At the mBEEF level, Cr substituting for Co in FeCo2InN [P2/m] (1 in 12) (remark: doubtful: it includes the strain energy of another functional's geometry) shows a substitution energy E_sub of -0.2 eV. At the DFT (PBEsol) level, a substitutional Zn impurity at the Pd site in AgPdCa4 [P4/mcc, tetragonal] (1 in every 4 substituted) shows a substitution energy E_sub of 1.1 eV. At the r2SCAN meta-GGA level, Au substituting for Li in ferroelectric LiNbO3 [R3c] (1 in 8) shows a substitution energy E_sub of 5.7 eV. According to r2SCAN+D3(BJ), a substitutional P impurity at the Se site (site 2 of 4) in Sn2ZrHfSe8 [P-3m1, trigonal] (1 in every 24 substituted) (remark: doubtful) has a substitution energy E_sub of 2.1 eV. According to PET-OMat-S (machine-learned potential), a substitutional I impurity at the S site (site 2 of 3) in monoclinic gallium(III) sulfide [Cc, monoclinic] (1 in every 18 substituted) has a substitution energy E_sub of 0.7 eV. At the MACE-MPA-0+D3(BJ) (machine-learned potential) level, a substitutional As impurity at the O site (2-fold site) in copper metasilicate (CuSiO3) [Pmma, orthorhombic] (1 in every 24 substituted) (remark: not the ground state) shows a substitution energy E_sub of 5.6 eV. At the MACE-MPA-0 (machine-learned potential) level, Re substituting for Co in B2 CoFe [Pm-3m] (1 in 16) shows a substitution energy E_sub of 1.0 eV. According to rVV10, a substitutional Mn impurity at the Mo site in Al5Mo [P6322, hexagonal] (1 in every 6 substituted) (remark: doubtful: it includes the strain energy of another functional's geometry) has a substitution energy E_sub of 0.7 eV.